Computed values

Task: estimate the DFT (r2SCAN) result for Rh2NiGa3 [P4/mmm].
Answer: density of states within about 0.4 eV of the Fermi level 0.430 states/eV per atom

Q: What does hybrid DFT (HSE06) give for Br substituting for O in IrO2 [Pa-3] (12.5% Br)?
A: The density of states within about 0.4 eV of the Fermi level is 0.546 states/eV per atom.

Task: estimate the BEEF-vdW result for La2Ni2Au [Cmmm].
Answer: density of states within about 0.4 eV of the Fermi level 0.793 states/eV per atom

Task: estimate the DFT-PBEsol result for a Ga_B center (9-fold site) in Ba2Pd5B4 [C2/m] (1 of 12 replaced).
Answer: density of states within about 0.4 eV of the Fermi level 0.320 states/eV per atom

Q: What does optB86b-vdW give for rocksalt ScSe [Fm-3m]?
A: The density of states within about 0.4 eV of the Fermi level is 0.663 states/eV per atom.

Q: What does rVV10 give for a neutral V_S center (site 1 of 8) in SnNb2MoS8 [P3m1] (simulation box of 36 atoms)?
A: The density of states within about 0.4 eV of the Fermi level is 0.348 states/eV per atom, the spin polarisation near the Fermi level is -3.20 %, the net spin moment of the cell is 1.026 μB and the largest spin moment on one atom is 0.202 μB.

Task: estimate the HLE17 result for a Cu_Ti center in Heusler TiCo2Al [Fm-3m] (x_Cu = 25%) (remark: doubtful).
Answer: density of states within about 0.4 eV of the Fermi level 0.566 states/eV per atom, spin polarisation near the Fermi level 12.19 %, net spin moment of the cell 3.994 μB and largest spin moment on one atom 0.885 μB

Q: What does hybrid DFT (HSE06) give for a N_O center (next to 2 Ti and 1 W) in WTiO4 [I-4m2] (x_N = 25%)?
A: The density of states within about 0.4 eV of the Fermi level is 0.310 states/eV per atom.

Q: What does vdW-DF3-opt1 give for gray tin (Sn)?
A: The density of states within about 0.4 eV of the Fermi level is 0.099 states/eV per atom.

Task: estimate the hybrid DFT (HSE06) result for a neutral Ir vacancy in Ta2IrGa3 [P63/mmc] (36-atom cell) (remark: doubtful: the average over energy may be far from the value at the Fermi level itself, and can even change the other way).
Answer: density of states within about 0.4 eV of the Fermi level 0.399 states/eV per atom

Q: What does HISS give for Ta substituting for Al (6-fold site) in Pt2Al3 [P-3m1] (1 in 18)?
A: The density of states within about 0.4 eV of the Fermi level is 0.171 states/eV per atom.

Task: estimate the BEEF-vdW result for a neutral V_Ta center (site 3 of 3) in Hf2Ta3Mo3C8 [P1] (simulation box of 32 atoms) (remark: doubtful: the cells may differ in a second way, such as a distortion that only some of them made, so their differences needn't come from the stated change).
Answer: density of states within about 0.4 eV of the Fermi level 0.272 states/eV per atom

Task: estimate the SG4 result for a Ge_Ga center in LaY2Ga6 [P-31m] (1 of 18 replaced).
Answer: density of states within about 0.4 eV of the Fermi level 0.436 states/eV per atom

Q: What does hybrid DFT (HSE06) give for a Mg_Zn center (next to 4 Ir and 6 Zn) in SrIr5Zn7 [C2] (1 of 14 replaced)?
A: The density of states within about 0.4 eV of the Fermi level is 0.370 states/eV per atom.

Task: estimate the HISS result for Ba2Au [I41/amd].
Answer: density of states within about 0.4 eV of the Fermi level 0.718 states/eV per atom

Task: estimate the optPBE-vdW result for a neutral V_Ag center in Au2Ag [I4/mmm] (simulation box of 27 atoms).
Answer: density of states within about 0.4 eV of the Fermi level 0.264 states/eV per atom

Q: What does SG4 give for Cd substituting for Sn in Pt6PdSn [P4/mmm] (1 in 4)?
A: The density of states within about 0.4 eV of the Fermi level is 1.028 states/eV per atom.

Task: estimate the DFT-PBEsol result for a neutral V_C center (site 4 of 4) in Nb3Mo3Al2C4 [P3m1] (simulation box of 48 atoms).
Answer: density of states within about 0.4 eV of the Fermi level 0.490 states/eV per atom

Q: What does HSEsol give for a neutral V_Ir center in IrCu2Al4 [Cmmm] (simulation box of 28 atoms)?
A: The density of states within about 0.4 eV of the Fermi level is 0.192 states/eV per atom.

Task: estimate the hybrid DFT (HSE06) result for S substituting for O in Zr3Al2O [P4132] (1 in 4).
Answer: density of states within about 0.4 eV of the Fermi level 0.338 states/eV per atom

Q: What does DFT (r2SCAN) give for ordered Na0.625Li0.375 [Im-3m]?
A: The density of states within about 0.4 eV of the Fermi level is 0.434 states/eV per atom and the energy of mixing from Na and Li in the Im-3m structure is 44.07 meV/atom.

Task: estimate the hybrid DFT (HSE06) result for TaRuCo2 [I4/mmm].
Answer: density of states within about 0.4 eV of the Fermi level 0.560 states/eV per atom

Task: estimate the DFT-PBEsol result for a neutral V_Pd center (next to 1 In, 7 Pd and 3 Sn) in Pd8InSn2 [Immm] (simulation box of 33 atoms).
Answer: density of states within about 0.4 eV of the Fermi level 0.361 states/eV per atom

Task: estimate the DFT (r2SCAN) result for Hf substituting for Ni (14-fold site) in Ti3Ni4 [R-3] (1 in 16).
Answer: density of states within about 0.4 eV of the Fermi level 0.977 states/eV per atom

Task: estimate the DFT-PBEsol result for a N_C center in MgLa2MnC [P4/mmm] (1 of 6 replaced).
Answer: density of states within about 0.4 eV of the Fermi level 0.811 states/eV per atom, spin polarisation near the Fermi level -28.44 %, net spin moment of the cell 7.865 μB and largest spin moment on one atom 1.840 μB

Task: estimate the OFR2 result for a neutral Ga_Y center in SrYZn2Ga2 [P-3m1] (simulation box of 24 atoms).
Answer: density of states within about 0.4 eV of the Fermi level 0.438 states/eV per atom

Q: What does DFT (LDA) give for a neutral Sc-on-Ag antisite in La2ScAg [P4mm] (32-atom cell)?
A: The density of states within about 0.4 eV of the Fermi level is 1.438 states/eV per atom.

Task: estimate the TM result for a Sn_Se center in rocksalt CdSe (1 of 16 replaced) (remark: doubtful: the average over energy may be far from the value at the Fermi level itself, and can even change the other way).
Answer: density of states within about 0.4 eV of the Fermi level 0.272 states/eV per atom

Task: estimate the mBEEF result for a neutral N vacancy (site 4 of 5) in In5GaN5Sb [P3m1] (36-atom cell).
Answer: density of states within about 0.4 eV of the Fermi level 0.147 states/eV per atom

Q: What does HSE06+D3(BJ) give for an As_Te center (next to 3 Hf) in Hf2TaSe4Te2 [P3m1] (1 of 8 replaced)?
A: The density of states within about 0.4 eV of the Fermi level is 0.264 states/eV per atom.

Task: estimate the HSE03 result for ordered PtS0.2Se1.8 [P3m1].
Answer: density of states within about 0.4 eV of the Fermi level 0.157 states/eV per atom

Q: What does rVV10+SOC give for a Gd_Ta center in 2H-TaS2 (x_Gd = 12.5%)?
A: The density of states within about 0.4 eV of the Fermi level is 0.532 states/eV per atom, the net spin moment of the cell is 6.986 μB, the largest spin moment on one atom is 6.714 μB and the largest orbital moment on one atom, in size is 0.016 μB.